Relaxed structures from a DFT study of interstitial H near the interface of HfO2/SiO2 on Si(001) (model 2)

They can include metastable forms and reference structures, such as a clean host or a free molecule. Learned potentials proposed many of the starting structures, and made any amorphous part.

A periodic cell (H5Hf33O130Si122, charge -1), relaxed in r2SCAN:
290
Lattice="10.8885 0 0 0 10.8885 0 -0.2638 -0.329 39.0348" pbc="T T T"
O 7.938 7.948 0.219
O 2.705 8.046 0.286
O 2.66 2.541 0.355
Si 7.341 1.594 0.616
Si 1.625 6.862 0.616
Si 9.006 9.145 0.555
Si 1.563 1.391 0.727
Si 8.957 3.41 0.702
Si 6.818 6.848 0.685
Si 3.822 9.161 0.739
Si 3.74 3.685 0.781
Si 10.756 7.999 1.744
Si 5.453 2.494 1.845
Si 10.757 2.508 1.943
Si 8.012 5.204 1.906
Si 2.659 10.705 2.042
Si 8.08 10.735 2.034
Si 2.613 5.281 2.067
Si 5.35 8.009 2.082
Si 9.442 6.611 3.201
Si 4.081 1.183 3.31
Si 1.193 3.914 3.335
Si 6.68 3.887 3.319
Si 1.204 9.316 3.263
Si 9.505 1.128 3.381
Si 4.008 6.604 3.404
Si 6.684 9.413 3.394
Si 2.649 2.552 4.631
Si 8.097 7.98 4.626
Si 8.085 2.529 4.659
Si 5.354 5.227 4.726
Si 10.75 5.289 4.675
Si 2.589 7.985 4.662
Si 10.827 10.658 4.723
Si 5.336 10.733 4.762
Si 1.313 1.172 6.018
Si 9.415 3.905 6.036
Si 1.25 6.625 6.034
Si 6.733 6.623 6.019
Si 3.948 9.34 6.05
Si 6.729 1.202 6.064
Si 3.973 3.891 6.066
Si 9.433 9.318 6.054
Si 10.815 2.536 7.361
Si 5.367 2.553 7.42
Si 2.613 5.275 7.402
Si 8.068 5.269 7.402
Si 5.341 7.971 7.375
Si 10.796 7.97 7.414
Si 2.623 10.709 7.421
Si 8.072 10.703 7.402
Si 9.446 1.189 8.74
Si 1.26 3.902 8.749
Si 6.702 9.326 8.744
Si 4.007 1.176 8.753
Si 6.719 3.929 8.788
Si 3.981 6.631 8.772
Si 9.428 6.616 8.766
Si 1.256 9.342 8.777
Si 2.652 2.554 10.085
Si 8.128 2.58 10.123
Si 10.774 5.248 10.115
Si 5.345 5.282 10.143
Si 8.066 7.975 10.119
Si 5.354 10.69 10.098
Si 10.749 10.681 10.111
Si 2.629 8.001 10.152
Si 1.256 1.178 11.37
Si 6.753 1.169 11.393
Si 4.004 3.893 11.488
Si 1.219 6.617 11.465
Si 6.72 6.634 11.51
Si 9.389 9.33 11.517
Si 4.011 9.37 11.513
Si 9.462 3.936 11.566
Si 0.012 2.514 12.812
Si 5.434 2.494 12.768
Si 2.595 5.268 12.796
Si 8.027 10.739 12.846
Si 2.58 10.77 12.769
Si 8.043 5.291 12.938
Si 10.733 7.94 12.871
Si 5.41 8.033 12.882
Si 9.482 1.184 14.125
Si 3.959 1.252 14.101
Si 3.99 6.625 14.109
Si 1.254 9.361 14.104
Si 1.36 3.847 14.235
Si 6.715 3.811 14.25
Si 6.656 9.484 14.33
Si 9.338 6.69 14.377
Si 4.947 4.897 15.331
Si 3.377 3.117 15.439
Si 10.537 4.928 15.395
Si 2.793 8.169 15.386
Si 10.644 10.541 15.448
Si 8.366 2.66 15.554
Si 4.866 10.545 15.557
Si 8.27 8.466 15.709
O 9.414 3.861 15.912
O 3.864 9.295 15.912
O 9.524 9.471 16.019
H 0.407 0.29 16.624
H 5.251 5.246 16.748
O 0.468 5.32 16.722
O 2.059 7.476 16.655
O 8.037 1.891 16.947
O 5.039 0.412 16.996
O 3.781 2.716 17.003
O 7.54 8.326 17.179
Si 1.185 6.466 17.554
Si 4.635 1.691 17.93
O -0.002 7.316 18.228
Si 7.596 1.463 18.458
O 2.159 5.632 18.545
O 7.538 10.716 18.495
O 6.074 2.081 18.604
Si 7.569 9.104 18.62
O 3.885 7.462 19.082
O 3.575 1.501 19.163
O 8.911 8.644 19.393
O 4.185 9.988 19.41
O 6.325 8.527 19.507
O 8.641 2.031 19.554
Si 10.333 7.899 19.626
Si 3.081 6.207 19.733
Si 4.753 8.56 19.895
Si 3.629 0.337 20.262
O 4.2 5.2 20.272
O 0.578 8.783 20.288
O 10.442 3.832 20.559
O 9.934 6.607 20.584
Si 9.643 2.421 20.822
O 6.804 5.824 20.795
O 2.015 6.587 20.917
O 2.216 -0.113 20.956
O 10.735 1.178 20.997
Si 5.434 5.148 21.324
O 4.255 8.392 21.441
O 4.578 0.7 21.501
O 5.597 3.598 21.696
O 6.979 10.458 21.694
Hf 8.27 6.702 21.776
Hf 1.936 8.525 21.753
Si 1.007 0.561 21.935
Hf 0.249 5.251 21.851
O 8.766 2.46 22.191
O 9.118 8.644 22.21
Si 5.708 0.225 22.515
O 6.842 7.978 22.683
Si 7.73 9.376 22.658
O 0.654 10.034 22.694
O 5.095 5.808 22.817
O 1.676 1.583 22.94
O 9.243 5.447 22.869
O 0.018 3.676 23.031
O 0.57 7.39 22.98
O 2.033 5.056 23.116
O 6.142 1.495 23.427
O 2.921 8.226 23.543
Hf 5.472 3.505 23.642
Hf 4.926 7.743 23.662
O 5.415 10.001 23.69
Hf 9.151 3.318 23.952
O 8.206 10.112 24.019
Hf 1.642 3.223 24.114
Hf 10.361 8.903 24.075
O 3.694 2.821 24.248
O 7.262 4.006 24.276
Hf 1.954 6.59 24.486
O 8.941 7.752 24.99
Hf 6.746 0.391 25.218
O -0.099 2.421 25.23
O 3.818 6.569 25.181
O 8.31 1.854 25.279
O 0.611 5.239 25.292
O 6.15 7.541 25.323
O 0.107 10.283 25.439
O 0.648 7.842 25.619
O 5.25 4.395 25.784
O 5.854 1.987 26.024
O 9.117 4.467 25.954
O 2.073 3.416 26.112
Hf 9.964 6.349 26.12
Hf 9.838 0.84 26.345
Hf 3.946 2.744 26.347
Hf 7.187 3.604 26.432
Hf 7.487 8.562 26.528
O 5.761 10.067 26.453
O 8.259 10.466 26.537
Hf 5.183 6.295 26.766
Hf 0.221 3.702 27.009
O 3.387 0.993 27.202
O 3.13 8.831 27.214
Hf 1.226 9.454 27.183
O 6.839 5.246 27.511
O 8.969 7.535 27.507
O 9.716 2.318 27.743
O -0.109 5.556 27.832
O 0.04 0.027 27.935
O 6.247 7.801 27.901
Hf 4.533 10.142 28.14
O 3.953 3.569 28.175
O 3.805 6.275 28.228
O 7.188 2.772 28.326
O 1.126 2.603 28.415
O 0.761 8.013 28.468
Hf 2.944 2.002 29.104
O 6.502 10.139 29.113
O 2.371 10.036 29.201
Hf 9.978 7.047 29.294
Hf 2.709 7.806 29.308
O 4.597 0.859 29.408
Hf 10.577 1.398 29.547
Hf 7.177 4.463 29.575
Hf 6.578 1.278 29.716
O 8.945 5.367 29.672
O 4.478 8.656 29.697
Hf 4.123 4.9 29.878
O 8.622 0.814 29.986
O 5.987 6.069 29.951
Hf 6.382 8.14 29.99
O 5.531 3.282 30.24
O 8.601 8.355 30.152
O 1.665 1.295 30.508
O 2.735 3.543 30.461
O 2.788 6.191 30.558
O 10.677 10.446 30.774
O 10.609 2.836 31.011
O -0.1 6.365 30.979
O 1.789 8.31 31.146
O 7.888 3.763 31.29
Hf 8.766 10.139 31.253
Hf 1.833 10.276 31.251
Hf 9.744 4.597 31.51
O 6.495 1.242 31.635
O 6.83 9.342 31.739
O 4.808 4.866 32.037
Hf 1.738 2.765 32.086
O 3.601 10.445 32.162
Hf 5.505 2.843 32.331
Hf 1.567 6.537 32.269
O 5.622 7.363 32.351
O 0.968 4.575 32.537
O 3.614 2.39 32.625
O 1.205 0.678 32.936
Si 4.762 6.124 33.051
Si 6.288 8.651 33.117
O 9.093 5.286 33.244
O 8.996 10.303 33.241
O 3.26 6.554 33.352
Si 4.297 -0.118 33.57
O 0.507 7.525 33.623
H 5.295 0.944 33.72
O 5.18 9.448 33.969
O 6.232 3.307 34.108
O 7.542 8.356 34.109
O 5.631 5.86 34.389
Si 1.689 0.865 34.46
O 1.602 2.542 34.509
Si 8.626 9.496 34.592
O 3.141 0.203 34.698
Si 9.236 5.061 34.813
O 10.188 3.751 35.068
Si 6.302 4.559 35.088
Si -0.01 7.565 35.126
O 9.934 8.869 35.317
Si 0.796 3.499 35.587
O 7.821 4.845 35.558
O 9.958 6.301 35.551
O 0.724 0.353 35.66
O 1.631 4.843 35.82
O 7.905 10.358 35.795
O 1.278 7.484 36.148
O 5.423 4.335 36.431
Si 1.892 6.125 36.779
Si 0.216 1.076 37.017
O 0.705 2.621 36.952
O 3.502 6.2 37.002
O 9.502 1.038 37.141
Si 8.329 -0.068 37.279
Si 4.658 5.191 37.538
O 7.092 0.624 38.108
O 1.114 5.835 38.197
O 8.954 9.594 38.17
O 0.839 0.388 38.346
H 9.068 3.484 38.358
O 5.74 6.037 38.401
O 3.952 4.076 38.46
H 4.184 9.418 38.561

A periodic cell (H5Hf33O130Si122, charge +1), relaxed in r2SCAN:
290
Lattice="10.8885 0 0 0 10.8885 0 -0.2638 -0.329 39.0348" pbc="T T T"
O 7.92 8.032 0.183
O 2.675 8.129 0.214
O 2.625 2.627 0.332
Si 7.539 1.615 0.497
Si 1.587 6.954 0.544
Si 9.007 9.207 0.523
Si 6.803 6.923 0.632
Si 1.544 1.457 0.704
Si 8.986 3.53 0.662
Si 3.794 9.231 0.699
H 6.013 2.115 0.815
Si 3.622 3.817 0.807
Si 10.729 8.06 1.718
Si 10.736 2.562 1.925
Si 7.987 5.285 1.876
Si 5.313 8.058 2.032
Si 2.617 10.755 2.018
Si 8.051 10.786 2.02
Si 2.515 5.407 2.062
Si 5.181 2.73 2.153
Si 9.425 6.67 3.188
Si 1.149 3.978 3.328
Si 1.176 9.362 3.251
Si 3.975 1.169 3.404
Si 9.478 1.185 3.365
Si 6.716 3.989 3.367
Si 3.981 6.668 3.382
Si 6.633 9.457 3.366
Si 8.066 8.04 4.605
Si 2.582 2.625 4.665
Si 8.075 2.568 4.677
Si 5.314 5.305 4.736
Si 10.714 5.343 4.677
Si 2.565 8.038 4.655
Si 10.795 10.706 4.707
Si 5.318 10.755 4.79
Si 1.261 1.215 6.031
Si 9.391 3.958 6.048
Si 1.226 6.675 6.027
Si 6.71 6.689 6.02
Si 9.402 9.369 6.043
Si 6.703 1.248 6.071
Si 3.948 3.946 6.072
Si 3.916 9.374 6.066
Si 5.338 2.6 7.422
Si 10.78 2.584 7.377
Si 2.583 5.327 7.405
Si 8.035 5.321 7.401
Si 5.312 8.015 7.389
Si 10.768 8.018 7.404
Si 8.046 10.747 7.404
Si 2.591 10.756 7.423
Si 9.415 1.23 8.748
Si 6.678 9.371 8.748
Si 3.978 1.22 8.751
Si 1.237 3.947 8.753
Si 6.691 3.975 8.788
Si 3.954 6.672 8.78
Si 9.404 6.662 8.761
Si 1.226 9.383 8.775
Si 2.627 2.595 10.085
Si 8.097 2.623 10.126
Si 5.316 5.32 10.147
Si 10.746 5.292 10.113
Si 8.042 8.015 10.117
Si 5.325 10.734 10.097
Si 10.722 10.72 10.112
Si 2.601 8.044 10.153
Si 1.233 1.215 11.366
Si 6.725 1.208 11.395
Si 3.978 3.929 11.49
Si 1.194 6.656 11.464
Si 6.698 6.671 11.506
Si 3.986 9.41 11.512
Si 9.365 9.367 11.517
Si 9.437 3.976 11.564
Si 2.554 -0.081 12.769
Si -0.012 2.549 12.806
Si 5.406 2.53 12.771
Si 2.568 5.302 12.794
Si 8.001 10.774 12.842
Si 8.016 5.325 12.936
Si 10.71 7.976 12.87
Si 5.389 8.069 12.876
Si 9.461 1.215 14.115
Si 3.936 1.284 14.102
Si 3.971 6.657 14.098
Si 1.231 9.394 14.103
Si 1.339 3.875 14.232
Si 6.69 3.845 14.251
Si 6.637 9.513 14.327
Si 9.318 6.719 14.37
Si 4.924 4.933 15.331
Si 3.359 3.148 15.444
Si 10.509 4.95 15.385
Si 2.777 8.2 15.375
Si 10.621 10.575 15.446
Si 8.342 2.684 15.547
Si 4.849 10.573 15.55
Si 8.254 8.491 15.702
O 9.386 3.887 15.908
O 3.846 9.324 15.905
O 9.502 9.502 16.013
H 0.381 0.329 16.621
O 2.054 7.493 16.643
O 0.444 5.341 16.709
H 5.227 5.29 16.745
O 8.016 1.898 16.931
O 5.03 0.436 16.988
O 3.772 2.744 17.006
O 7.536 8.334 17.176
Si 1.171 6.486 17.531
Si 4.626 1.712 17.924
O -0.014 7.346 18.202
Si 7.583 1.467 18.442
O 2.133 5.644 18.528
O 7.528 10.719 18.496
O 6.066 2.092 18.606
Si 7.564 9.108 18.616
O 3.876 7.46 19.075
O 3.568 1.504 19.157
O 8.897 8.639 19.407
O 4.19 9.985 19.403
O 8.641 2.03 19.532
O 6.326 8.52 19.51
Si 10.329 7.903 19.608
Si 3.072 6.198 19.708
Si 4.752 8.555 19.882
Si 3.63 0.337 20.247
O 4.19 5.179 20.231
O 0.578 8.77 20.288
O 10.459 3.81 20.55
O 9.943 6.597 20.558
Si 9.646 2.4 20.792
O 6.798 5.788 20.763
O 2.22 -0.129 20.943
O 2.021 6.567 20.913
O 10.731 1.154 20.979
Si 5.424 5.114 21.276
O 4.251 8.38 21.432
O 4.571 0.699 21.495
O 5.569 3.561 21.658
Hf 8.262 6.69 21.72
Hf 1.951 8.513 21.728
O 6.98 10.47 21.703
Hf 0.254 5.239 21.814
Si 1.008 0.544 21.912
O 8.771 2.446 22.166
O 9.112 8.638 22.211
Si 5.695 0.224 22.512
O 6.828 7.962 22.634
Si 7.713 9.36 22.647
O 0.663 10.018 22.683
O 9.216 5.43 22.825
O 5.086 5.764 22.785
O 1.671 1.577 22.915
O 0.016 3.697 23.038
O 0.57 7.36 22.968
O 2.05 5.023 23.113
O 6.104 1.493 23.448
O 2.921 8.199 23.534
Hf 5.422 3.519 23.597
Hf 4.926 7.722 23.618
O 5.4 9.988 23.677
Hf 9.136 3.324 23.907
Hf 10.37 8.865 24.027
O 8.157 10.058 24.041
Hf 1.638 3.191 24.107
O 3.7 2.778 24.291
O 7.214 3.983 24.255
Hf 1.964 6.558 24.462
O 8.951 7.717 24.965
Hf 6.712 0.369 25.21
O -0.105 2.406 25.19
O 3.824 6.525 25.162
O 8.287 1.85 25.251
O 0.651 5.211 25.328
O 6.153 7.497 25.27
O 0.096 10.246 25.407
O 0.659 7.817 25.612
O 5.23 4.34 25.835
O 9.107 4.466 25.905
O 5.85 1.922 26.134
O 2.072 3.34 26.127
Hf 9.974 6.325 26.101
Hf 9.832 0.822 26.265
Hf 3.939 2.697 26.391
Hf 7.187 3.576 26.374
Hf 7.508 8.535 26.438
O 5.739 10.008 26.43
O 8.243 10.458 26.52
Hf 5.174 6.258 26.733
Hf 0.244 3.698 27.004
Hf 1.232 9.409 27.138
O 3.347 0.916 27.218
O 3.125 8.732 27.224
O 6.853 5.206 27.515
O 8.964 7.517 27.472
O 9.755 2.31 27.664
O -0.153 5.537 27.844
O 6.265 7.739 27.825
O 0.096 0.04 27.864
Hf 4.524 10.074 28.114
O 3.841 6.144 28.234
O 7.264 2.768 28.281
O 3.894 3.433 28.303
O 1.138 2.702 28.507
O 0.764 8.002 28.466
Hf 2.899 1.812 29.134
O 6.496 10.073 29.06
Hf 2.743 7.665 29.243
O 2.358 10.05 29.174
Hf 9.952 7.082 29.27
O 4.638 0.801 29.397
Hf 10.528 1.356 29.416
Hf 6.627 1.239 29.54
Hf 7.189 4.46 29.496
O 8.636 0.724 29.601
O 4.469 8.57 29.64
O 8.903 5.394 29.724
Hf 6.415 8.074 29.861
Hf 4.146 4.72 29.976
O 5.945 5.989 29.979
O 8.561 8.376 30.056
O 5.675 3.16 30.24
O 1.506 1.218 30.47
O 2.733 5.988 30.506
O 2.922 3.219 30.787
O 10.525 10.428 30.763
O 10.506 2.817 31.015
O -0.147 6.4 30.989
O 1.839 8.185 31.062
Hf 1.656 10.155 31.151
Hf 8.545 10.257 31.179
O 7.866 3.773 31.355
O 7.03 1.072 31.478
Hf 9.714 4.678 31.553
O 6.785 9.153 31.642
Hf 1.401 2.69 31.989
O 3.404 10.345 32.039
O 4.962 4.703 32.126
Hf 1.571 6.488 32.225
Hf 6.164 2.837 32.286
O 0.818 4.545 32.479
O 5.38 7.388 32.586
O 1.158 0.709 32.887
O 4.707 1.587 32.851
Si 4.752 5.971 33.144
Si 6.199 8.699 33.092
Si 4.226 0.109 33.25
O 8.899 10.288 33.159
O 9.023 5.347 33.272
O 3.186 6.201 33.365
O 0.591 7.562 33.571
O 5.345 9.914 33.732
O 7.429 8.377 34.113
O 6.583 3.293 34.164
Si 1.716 0.893 34.392
O 1.624 2.591 34.365
O 3.199 0.318 34.537
O 5.619 5.737 34.484
Si 8.581 9.48 34.515
Si 9.259 5.116 34.836
O 10.208 3.782 35.003
Si 0.051 7.611 35.068
Si 6.416 4.514 35.178
O 9.93 8.875 35.203
Si 0.83 3.542 35.493
O 10.056 6.331 35.521
O 0.816 0.361 35.619
O 1.652 4.882 35.746
O 7.893 4.949 35.682
O 7.931 10.362 35.742
O 1.345 7.531 36.091
O 5.505 4.228 36.497
Si 1.93 6.152 36.72
O 0.783 2.645 36.845
Si 0.287 1.106 36.956
O 9.573 1.058 37.036
O 3.541 6.146 36.957
Si 8.42 -0.065 37.188
Si 4.712 5.173 37.526
O 7.204 0.662 38.023
O 1.134 5.88 38.137
O 9.022 9.63 38.133
O 0.871 0.446 38.311
H 9.092 3.582 38.31
O 5.78 6.093 38.327
O 4.048 4.108 38.539
H 4.162 9.514 38.538

A periodic cell (H5Hf33O130Si122, charge -1), relaxed in r2SCAN:
290
Lattice="10.8885 0 0 0 10.8885 0 -0.2638 -0.329 39.0348" pbc="T T T"
O 2.722 8.048 0.244
O 7.93 7.986 0.172
O 2.46 2.702 0.297
Si 9.016 9.168 0.536
H 4.698 1.094 0.575
Si 7.407 1.669 0.572
Si 1.64 6.871 0.592
Si 1.515 1.448 0.733
Si 8.988 3.477 0.712
Si 3.692 3.682 0.74
Si 6.823 6.879 0.682
Si 3.803 9.207 0.708
Si 5.293 2.191 1.519
Si 10.755 8.005 1.723
Si 7.961 5.218 1.933
Si 10.737 2.545 1.983
Si 2.637 10.744 2.019
Si 8.101 10.791 1.998
Si 2.642 5.309 2.059
Si 5.347 8.066 2.053
Si 6.563 3.824 3.222
Si 9.417 6.634 3.178
Si 1.187 9.356 3.232
Si 4.036 1.224 3.312
Si 1.204 3.958 3.335
Si 9.478 1.172 3.401
Si 4.02 6.653 3.391
Si 6.687 9.472 3.359
Si 2.648 2.601 4.644
Si 8.037 2.599 4.622
Si 2.584 8.031 4.636
Si 8.087 8.026 4.602
Si 5.378 5.248 4.679
Si 10.738 5.328 4.658
Si 10.819 10.696 4.712
Si 5.324 10.781 4.737
Si 1.305 1.211 6.01
Si 6.721 1.249 6.04
Si 9.401 3.93 6.008
Si 3.981 3.952 6.049
Si 1.244 6.668 6.011
Si 6.718 6.66 5.991
Si 3.949 9.38 6.029
Si 9.423 9.357 6.039
Si 10.804 2.574 7.347
Si 5.359 2.594 7.401
Si 2.609 5.319 7.384
Si 8.062 5.307 7.372
Si 5.338 8.008 7.358
Si 10.791 8.008 7.396
Si 2.623 10.747 7.404
Si 8.06 10.747 7.383
Si 4.003 1.216 8.737
Si 9.438 1.226 8.726
Si 1.257 3.938 8.73
Si 9.423 6.648 8.743
Si 6.696 9.365 8.727
Si 6.717 3.967 8.767
Si 3.976 6.672 8.757
Si 1.254 9.38 8.759
Si 2.647 2.59 10.069
Si 8.12 2.616 10.109
Si 5.339 5.315 10.124
Si 10.769 5.282 10.097
Si 2.625 8.038 10.138
Si 8.062 8.009 10.097
Si 5.349 10.729 10.083
Si 10.745 10.718 10.095
Si 1.254 1.213 11.358
Si 6.748 1.203 11.382
Si 1.216 6.649 11.448
Si 4.002 3.924 11.473
Si 6.719 6.666 11.489
Si 4.007 9.407 11.499
Si 9.387 9.361 11.498
Si 9.46 3.97 11.55
Si 2.575 -0.086 12.761
Si 0.008 2.547 12.802
Si 5.43 2.525 12.759
Si 2.591 5.298 12.781
Si 8.024 10.768 12.829
Si 8.037 5.321 12.922
Si 10.731 7.971 12.855
Si 5.411 8.065 12.861
Si 9.481 1.209 14.111
Si 3.957 1.282 14.097
Si 3.995 6.653 14.086
Si 1.249 9.388 14.096
Si 6.712 3.841 14.241
Si 1.357 3.88 14.228
Si 6.657 9.51 14.318
Si 9.336 6.716 14.359
Si 4.944 4.928 15.321
Si 3.376 3.147 15.431
Si 10.526 4.953 15.383
Si 2.804 8.197 15.36
Si 10.638 10.566 15.439
Si 8.365 2.684 15.535
Si 4.867 10.57 15.542
Si 8.272 8.489 15.691
O 9.413 3.879 15.918
O 3.862 9.324 15.917
O 9.516 9.503 16.032
H 0.398 0.316 16.621
O 2.097 7.481 16.647
H 5.242 5.278 16.742
O 0.425 5.359 16.736
O 8.039 1.91 16.942
O 5.049 0.423 17.002
O 3.786 2.742 17.009
O 7.557 8.338 17.186
Si 1.185 6.5 17.522
Si 4.642 1.71 17.912
O 0.027 7.396 18.208
Si 7.599 1.478 18.438
O 7.561 10.728 18.521
O 6.078 2.088 18.617
O 2.123 5.661 18.557
Si 7.579 9.116 18.611
O 3.892 7.465 19.105
O 3.587 1.514 19.164
O 8.896 8.627 19.437
O 4.188 9.988 19.432
O 6.34 8.539 19.524
O 8.644 2.05 19.551
Si 10.351 7.926 19.607
Si 3.069 6.212 19.724
Si 4.769 8.564 19.901
Si 3.642 0.356 20.256
O 4.173 5.186 20.269
O 0.579 8.8 20.318
O 10.476 3.82 20.581
O 9.974 6.612 20.556
Si 9.65 2.413 20.802
O 6.784 5.813 20.775
O 2.026 6.596 20.938
O 2.231 -0.101 20.967
O 10.732 1.164 20.99
Si 5.418 5.132 21.298
O 4.579 0.715 21.511
O 4.275 8.392 21.459
O 5.572 3.582 21.687
Hf 8.269 6.731 21.688
Hf 1.958 8.539 21.746
O 6.992 10.493 21.717
Hf 0.256 5.27 21.823
Si 1.013 0.569 21.927
O 8.788 2.463 22.187
O 9.129 8.661 22.228
Si 5.709 0.248 22.523
O 6.845 7.988 22.651
Si 7.732 9.387 22.661
O 0.675 10.048 22.71
O 9.201 5.472 22.808
O 5.089 5.784 22.809
O 1.657 1.621 22.924
O 0.579 7.391 22.993
O 0.008 3.757 23.082
O 2.058 5.052 23.137
O 6.113 1.518 23.461
Hf 5.417 3.537 23.625
Hf 4.937 7.74 23.631
O 2.934 8.23 23.554
O 5.421 10.016 23.697
Hf 9.131 3.35 23.924
O 8.187 10.103 24.042
Hf 1.638 3.225 24.13
Hf 10.373 8.897 24.055
O 3.695 2.792 24.309
O 7.213 4.009 24.274
Hf 1.968 6.591 24.482
O 8.957 7.758 25.002
Hf 6.715 0.382 25.222
O -0.106 2.434 25.212
O 3.834 6.55 25.174
O 8.285 1.875 25.267
O 6.164 7.515 25.294
O 0.663 5.248 25.359
O 0.104 10.285 25.431
O 0.667 7.855 25.635
O 5.226 4.344 25.859
O 9.113 4.501 25.919
O 5.85 1.931 26.146
O 2.073 3.364 26.147
Hf 9.981 6.36 26.131
Hf 9.826 0.851 26.286
Hf 3.927 2.679 26.422
Hf 7.187 3.594 26.391
O 5.74 10.016 26.442
Hf 7.487 8.553 26.49
O 8.238 10.478 26.532
Hf 5.177 6.261 26.749
Hf 0.249 3.727 27.029
O 3.316 0.883 27.177
Hf 1.242 9.47 27.167
O 3.112 8.719 27.277
O 6.866 5.229 27.519
O 8.956 7.54 27.502
O 9.744 2.348 27.68
O 0.069 0.07 27.887
O -0.139 5.573 27.871
O 6.233 7.753 27.866
Hf 4.531 10.062 28.137
O 3.823 6.101 28.22
O 7.261 2.788 28.29
O 3.868 3.373 28.327
O 1.132 2.7 28.519
O 0.76 8.071 28.497
Hf 2.84 1.709 29.143
O 6.471 10.06 29.088
Hf 2.734 7.603 29.227
O 2.373 10.236 29.165
Hf 9.933 7.131 29.305
O 4.655 0.828 29.353
Hf 10.491 1.382 29.446
Hf 6.627 1.256 29.546
Hf 7.181 4.479 29.515
O 8.62 0.712 29.585
O 8.89 5.435 29.734
O 4.421 8.561 29.659
Hf 6.369 8.068 29.933
Hf 4.114 4.648 29.991
O 5.907 5.975 29.976
O 8.514 8.37 30.102
O 5.684 3.152 30.249
O 1.436 1.234 30.511
O 2.697 5.946 30.481
O 2.918 3.156 30.813
O 10.499 10.416 30.772
O 10.471 2.835 31.041
O -0.151 6.446 31
O 1.873 8.205 31.03
Hf 1.632 10.175 31.176
Hf 8.518 10.285 31.224
O 7.863 3.801 31.358
O 7.061 1.094 31.478
Hf 9.71 4.718 31.565
O 6.747 9.225 31.657
Hf 1.372 2.696 32.026
O 3.393 10.399 32.02
O 4.944 4.682 32.12
Hf 1.575 6.521 32.232
Hf 6.175 2.847 32.313
O 0.825 4.577 32.456
O 5.457 7.367 32.486
O 1.132 0.697 32.903
O 4.771 1.555 32.887
Si 4.783 5.982 33.107
Si 6.198 8.698 33.099
O 8.861 10.323 33.187
Si 4.212 0.103 33.271
O 9.012 5.395 33.258
O 3.227 6.273 33.309
O 0.612 7.602 33.566
O 5.27 9.846 33.749
O 7.432 8.388 34.104
O 6.592 3.34 34.162
O 1.595 2.602 34.346
Si 1.684 0.9 34.418
O 5.653 5.779 34.439
O 3.175 0.335 34.531
Si 8.562 9.511 34.563
Si 9.259 5.152 34.829
O 10.208 3.819 34.95
Si 0.066 7.646 35.075
Si 6.416 4.559 35.191
O 9.94 8.906 35.179
Si 0.812 3.566 35.503
O 10.056 6.369 35.492
O 0.797 0.371 35.636
O 1.641 4.905 35.728
O 7.897 4.992 35.669
O 7.891 10.349 35.782
O 1.352 7.545 36.083
O 5.489 4.279 36.473
Si 1.943 6.167 36.739
O 0.733 2.65 36.821
O 3.561 6.195 36.89
O 9.525 1.05 36.996
Si 0.234 1.11 36.984
Si 8.36 -0.053 37.259
Si 4.672 5.185 37.541
O 7.155 0.673 38.059
O 1.15 5.873 38.131
O 8.999 9.614 38.134
O 0.812 0.446 38.323
H 9.17 3.556 38.384
O 3.867 4.111 38.404
O 5.743 6.04 38.39
H 4.138 9.424 38.501
